crystal & symmetry & theory & magnetic moment per atom [μ_B/atom] \\
\hline
TaTiRbO5 & Pnma & HSE06+D3 & 0.00 \\